formula, symmetry, system, method, remark, result
hydroxylated h-La2O3(0001) slab carrying 10.0 OH groups per nm², -, "band of the bend of OH bonded to Hf and two La (the 2nd highest in wavenumber of 3 such; one mode per cell) at the reacting site before the step O-H* + O-HfCl3* → (O)2HfCl2* + HCl (earlier: HfCl4 binds at O-H and loses Cl as HCl), 1.2 nm² cell", rev-vdW-DF2, such values missed their lab check in r2SCAN+rVV10; one of several forms of this termination, vibrational frequency in the harmonic approximation 782 1/cm
sinoite (disilicon dinitride oxide), -, "substitutional vanadium impurity at the Si site, charge 0, spin 1/2, about C1 symmetry, nucleus: Si with 1 O at 1.62 Å and 3 N at 1.71 to 1.73 Å, 3.16 Å from the atom with the most spin", DD-PBE0 on HSE06 geometries, the isotropic part lacks core polarization, Fermi-contact hyperfine coupling a for silicon-29 -21.3 MHz; anisotropic ²⁹Si hyperfine constant b (A∥ = a + 2b) -1.51 MHz
the gas-phase oxidative addition NiCl2 + SiHCl3 → NiH(SiCl3)Cl2, -, -, PW6B95-D3(BJ)//ωB97X-D3(BJ), "the same calculation in ωB97M-V missed its lab check on transition metals' reaction enthalpies; a species has a lower, rearranged form; a species has a lower isomer; a species is a high-lying quintet, not what would really form", ΔH_rxn at 298 K 321.8 kJ mol⁻¹
bare (111)-oriented nickel surface, -, "ordered monolayer of the phosphonic acid C11H25O3P (R-PO(OH)2 → RPO3H* + ½ H2, R = undecyl), 3.85 molecules per nm², 1 per cell", optB88-vdW on rev-vdW-DF2 geometries, not checked against measurements, SAM formation energy per molecule vs the unfunctionalized surface and gas-phase precursor (negative if exothermic) -2.72 eV
single interstitial Pt atom in a-Ir45Ta55, -, "relaxed from the largest voids, mean over sites", PBEsol on r2SCAN geometries, not checked against measurements; a learned potential made the glass, "dissolution energy relative to bulk Pt -0.84 eV; E_sol(TS) of the lowest-barrier hop, ref. bulk Pt 0.57 eV"
rock salt magnesium monoxide, -, "substitutional Os impurity at the Mg site (Os_Mg), net spin 2 μB at charge +2 and 1 μB at charge +1", r2SCAN, such values missed their lab check, "ΔE_rel at q = +2, initial geometry q = +1 1.09 eV; dimensionless Huang–Rhys coupling constant S for the defect relaxing in charge state +2 from its charge +1 geometry 13; effective phonon energy at charge +2, +2/+1 configuration coordinate 77 meV; ΔE_rel at q = +1, initial geometry q = +2 1.14 eV; dimensionless Huang–Rhys coupling constant S for the defect relaxing in charge state +1 from its charge +2 geometry 14; effective phonon energy at charge +1, +2/+1 configuration coordinate 75 meV"
dissociative electron attachment to gas-phase BCl3(THF) yielding Cl⁻ and BCl2(THF), -, thf: tetrahydrofuran, CCSD(T)//ωB97X-D3(BJ), not checked against measurements, thermochemical threshold E_th(0 K) 1.48 eV
free-standing 2H-MoSe2 monolayer with an Mn interstitial inside the layer, -, -, rev-vdW-DF2, the same atoms are lower as another defect; not checked against measurements, binding energy of the free neutral atom to the sheet (positive if bound) 0.97 eV
"HfO2(-111) (monoclinic, hydroxylated, 2.3 terminal OH nm⁻² + 2.3 bridging OH nm⁻²)", -, "O atom (bonded to C, and to Hf of the surface; O-C 1.16 Å, O-surface Hf 2.50 Å) of intact adsorbed Co(CO)3(NO), coverage 0.76 per nm²", r2SCAN+rVV10, a bond of the surface opens, perpendicular height above the outermost heavy atom of the adsorbate-free substrate 0.6 Å
a-InZnO (In:Zn = 2:1), -, "In atom (bonded to 5 O; to 6 O without the defect; 2.54 Å from the defect) at interstitial H (charge -1; as H on metal; nearest metals In at 1.9 Å, In at 1.9 Å, In at 2.5 Å, In at 3.1 Å and In at 3.4 Å)", r2SCAN, "not checked against measurements; a learned potential made the glass; the structure isn't a minimum in HSE06; usually not the lowest form at this charge; includes a lasting rearrangement of the glass; without the cell's charged background, about 0.2 eV higher per unit of positive charge; with the core hole its sign may differ", "initial-state In 1s core-level binding energy shift relative to the In average in the defect-free film 0.25 eV; In 1s binding energy shift in the initial-state approximation, relative to the same atom without the defect 0.38 eV"
a-InGaO (In:Ga = 2:1), -, "O atom (bonded to 3 In and 1 Ga; 2.81 Å from the defect) at an O vacancy holding one H (charge +1; as H on metal; the missing O was bonded to 2 In and 1 Ga; nearest metals Ga at 1.9 Å, In at 2.3 Å, In at 2.6 Å, In at 3.2 Å and In at 3.4 Å)", r2SCAN, "not checked against measurements; a learned potential made the glass; without the cell's charged background, about 0.2 eV higher per unit of positive charge; with the core hole its sign may differ", "initial-state O 1s core-level binding energy shift relative to the O average in the defect-free film 0.36 eV; O 1s binding energy shift in the initial-state approximation, relative to the same atom without the defect 0.06 eV"
SiO2 on strained Si0.75Ge0.25(001) lattice-matched in plane to Si, -, Si atom (bonded to 3 Si at 2.32 to 2.36 Å and 1 Ge at 2.41 Å; 3.8 Å from the defect's centre; 7.7 Å into the Si0.75Ge0.25 from the interface) at a Ge vacancy (charge -2; 7.7 Å into the Si0.75Ge0.25 from the interface) in a stack, PBEsol ΔSCF on HSE06 geometries, atoms' shifts narrowly missed their lab check; one small model of the interface; the alloy is an ordered stand-in; the frozen core made Si's shifts 12% too large in test molecules, "Si 2p binding energy shift with respect to the same atom without the defect -0.67 eV; Si 2p ΔBE, initial-state part (with defect minus without, same atom) -0.65 eV; core-hole screening contribution to the Si 2p shift with respect to the same atom in the absence of the defect -0.02 eV"
ZnSe (F-43m) with N on 3.12% of the Se sites (6.9×10²⁰ cm⁻³), -, "periodic array of neutral dopants, at the undoped r2SCAN lattice, no spin-orbit coupling", r2SCAN, the same calculation in HSE06 missed its lab check, band-filling shift of the absorption edge for as many holes in the rigid bands of the dopant-free host 0.272 eV; conductivity effective mass of the undoped host with the same number of holes in the rigid-band model 0.695 m_e; unscreened plasma energy of the undoped host in the rigid-band approximation at the same hole concentration 1.17 eV
4H-SiC, P63mc, "Cl on C's site next to P on Si's site, 4H polytype, charge +2, Cs symmetry, local vibrational mode: the highest of 3, mostly of atoms other than the defect's P, in a phonon gap", r2SCAN, "its lab check passed, but had no case like this", change in harmonic vibrational frequency when carbon-13 replaces one carbon-12 atom 1.80 Å from the defect's phosphorus -18.5 1/cm
intermediate in the aqueous cleavage of the Si-Si bond of Si(SiH3)(OH)2-SiH3 (a cluster model of silicon) by HF2⁻, -, "no further explicit waters, etchant at 1 mol/L, associative path; at this point: adduct", B3LYP-D4/C-PCM, -, d(Si–Si) for the bond to the leaving group 2.359 Å; Si–F bond distance (new bond) 1.798 Å; bond angle between the newly attached and departing groups 86 degrees
single interstitial Na atom in a-HfO2, -, "charge +1, Fermi level at mid-gap, mean over cells' lowest sites", r2SCAN, not checked against measurements; a learned potential made the glass; the glass settled further in some cells, dissolution energy relative to bulk Na -1.56 eV; solution energy relative to an isolated Na atom -2.63 eV
ScN, Fm-3m, "cleavage on the (110) plane, cut between atomic planes 1.59 Å apart, with Sc and N outermost on both sides", r2SCAN, -, tensile stress across the cleavage plane when rigidly opened by 1.4 Å 25.0 GPa; tensile stress across the cleavage plane when rigidly opened by 1.9 Å 14.5 GPa; tensile stress across the cleavage plane when rigidly opened by 2.6 Å 6.12 GPa; tensile stress across the cleavage plane when rigidly opened by 3.6 Å 1.78 GPa
gaseous Rh(CH3C(O)O)Cl2, -, -, ωB97M-V//ωB97X-D3(BJ), -, singlet–triplet gap (E_S − E_T) 7.2 kJ mol⁻¹
an O vacancy near the interface of HfSiO4 on Si(001), -, "7.4 Å into the amorphous HfSiO4 from interface 2, the lower (001) face of Si against HfSiO4, at a site bonded to 1 Hf + 1 Si", HISS, one site in one model; not converged with the cell's size; a lower structure may be missing; the same calculation in HSE06 missed its lab check, +2/0 trap level above the silicon valence band edge 0.45 eV
F on O's site in amorphous In-Ga-Zn oxide (In:Ga:Zn = 5:1:3), -, -, HSE06, a learned potential made the glass; not checked against measurements; a lower hop is often missed; one hop doesn't show how mobile it is, site-to-site standard deviation of the lowest single-hop migration barrier of F in charge state +1 0.55 eV
bare (0001)-oriented ruthenium surface, -, "C atom (in C7H9Ru; bonded to H, 2 C and Ru; one of 4 alike) of the adsorbed product of the step Ru(EtCp)2 → Ru(EtCp)* + EtCp*, coverage 0.99 per nm²", PBEsol ΔSCF on r2SCAN+rVV10 geometries, "its lab check passed, but had no case like this; the product may have lower forms", BE(C 1s) relative to the Fermi edge with single-line experimental calibration 284.45 eV
Mo2N, I41/amd, Pd on Mo's site, r2SCAN, "not checked against measurements; the host's order may not be its lowest; the perfect host can distort, which makes this less sure; the ideal crystal is unstable in this method; may not be converged with the cell's size", dissolution energy of Pd with elemental bulk Pd and Mo as reference states 0.59 eV
a-HfO2-coated a-In2O3, -, O atom (bonded to 1 H at 1.01 Å and 3 In at 2.18 to 2.28 Å; bonded to the added H; 3.8 Å into the amorphous In2O3 from the interface) at an In vacancy with added 3 H (charge 0; 3.4 Å into the amorphous In2O3 from the interface) in a stack, r2SCAN ΔSCF on HSE06 geometries, atoms' shifts narrowly missed their lab check; one small model of the interface; includes a wider rearrangement of the stack, O 1s binding energy shift with respect to the same atom without the defect 1.76 eV
Ge (germanium), No. 227, "Lomer edge dislocation with an Na interstitial, Burgers vector 1/2⟨110⟩, line along ⟨110⟩, glide plane (001), core structure: 5/7 ring, one defect per 16.1 Å of line", r2SCAN, the crystal between the cell's cores is strongly sheared, "shortest interatomic distance from Na in the bulk crystal (charge state +1) 2.61 Å; q_Löwdin(Na), bulk, defect charge +1 0.76 e"